CaBiO₄CF (#54), O vacancy defect, Wyck. 4d, x/a = 0.25, y/b = 0, z/c = 0.0 by r²SCAN with HSE06 band edges (remark: further charges may be stable; The perfect crystal gains by a distortion that a defect or a carrier set off in another calculation, so it is probably unstable at 0 K, and these numbers are for the undistorted form) => zero phonon line (hole capture at charge 0) 2.56 eV, relaxation energy (hole capture at charge 0) 1.39 eV, mean phonon energy (hole capture at charge 0) 37 meV, classical barrier to nonradiative capture (hole capture at charge 0) 0.25 eV, emission peak if radiative (hole capture at charge 0) 1.17 eV, emission width at 300 K (hole capture at charge 0) 0.68 eV
hexagonal lanthanum sesquioxide, Si–Sr complex (Si_La–Sr_La) by DFT-HSE06 => binding energy (positive if they attract) (Si_La(+1) + Sr_La(0) → Si_La–Sr_La(+1)) 0.55 eV, binding energy (positive if they attract) (Si_La(+1) + Sr_La(-1) → Si_La–Sr_La(0)) 0.31 eV, binding energy (positive if they attract) (Si_La(-1) + Sr_La(-1) → Si_La–Sr_La(-2)) 0.03 eV
In8SbAs7 (F-43m), (111) surface, ending in 4 In over SbAs3 and, on the other side, ending in 4 As over In by r²SCAN+rVV10 => mean surface energy 1.03 J/m², mean tensile surface stress averaged over directions 0.2 N/m
Ga₂Ca (#194), (0001) surface, Ca termination above Ga by DFT-r2SCAN => work function 2.46 eV